DFT results

Crystal & Symmetry & Case & Method & Remark & Result \\
\hline
hexagonal Ga$_2$Mg$_6$Mn & P$\bar{6}$2m, #189 & (10$\bar{1}$0)-oriented surface, 20.8 Å thin film & vdW-DF-cx & not the ground state & average DOS within approximately ±0.2 eV of the Fermi level 0.641 states/eV per atom; spin polarization near E$_F$ -42.80 %; maximum local spin moment 3.465 Bohr magnetons \\
Al$_3$Cu$_4$W & - & (110) surface slab, thickness of about 8 Å, with substitution of the outermost Al by Pt & HSE06 & - & average DOS within approximately ±0.2 eV of the Fermi level 0.355 states/eV per atom \\
Ag$_2$Pt$_3$ & - & (0001) surface slab, thickness of about 12 Å, with substitution of the outermost Pt by Ni & HSE06 & - & average DOS within approximately ±0.2 eV of the Fermi level 0.296 states/eV per atom; spin polarization near E$_F$ -13.52 %; maximum local spin moment 1.081 Bohr magnetons \\
tetragonal Ni$_5$Sc$_4$Sr & P4/mmm, #123 & (110)-oriented surface, 9.0 Å thin film & HSE06 & - & average DOS within approximately ±0.2 eV of the Fermi level 0.516 states/eV per atom \\
tetragonal MgNi$_2$Si$_2$ & I4/mmm, #139 & (100)-oriented surface, 11.4 Å thin film & GGA-PBEsol & - & average DOS within approximately ±0.2 eV of the Fermi level 0.456 states/eV per atom \\
tetragonal CuMg$_3$Sc$_4$ & P4/mmm, #123 & (110)-oriented surface, 9.2 Å thin film & r2SCAN+D3(BJ) & doubtful & average DOS within approximately ±0.2 eV of the Fermi level 1.183 states/eV per atom \\
FeCuAl & P4/nmm & - & GGA-PBEsol & - & average DOS within approximately ±0.2 eV of the Fermi level 0.468 states/eV per atom; spin polarization near E$_F$ -8.15 %; G$_H$ 70.35 GPa; Hill Young's modulus E$_H$ 182.5 GPa; single-crystal elastic constant C11 181.2 GPa; single-crystal elastic constant C12 128.8 GPa \\
tetragonal NiRuScSi$_2$ & I$\bar{4}$m2, #119 & (100)-oriented surface, 11.5 Å thin film & HSE06 & - & average DOS within approximately ±0.2 eV of the Fermi level 0.330 states/eV per atom \\
rhombohedral Pt$_3$S$_4$SeTe & R3, #146 & - & rVV10 & - & average DOS within approximately ±0.2 eV of the Fermi level 0.109 states/eV per atom; G$_H$ 32.47 GPa; Hill Young's modulus E$_H$ 80.62 GPa; single-crystal elastic constant C11 170.6 GPa; single-crystal elastic constant C12 53.80 GPa; single-crystal elastic constant C13 32.39 GPa \\
Au2SnSb & R-3m & - & LDA & - & average DOS within approximately ±0.2 eV of the Fermi level 0.470 states/eV per atom; mean Fermi speed 10.01 10⁵ m/s \\
Pd2Au3CuSn6 & C2/m & (110) surface, 8.2 Å film & HSE06 & - & average DOS within approximately ±0.2 eV of the Fermi level 0.408 states/eV per atom \\
tetragonal Ni$_2$Si$_2$Zr & P4/nmm, #129 & (100)-oriented surface, 7.6 Å thin film & HSE06 & - & average DOS within approximately ±0.2 eV of the Fermi level 0.332 states/eV per atom \\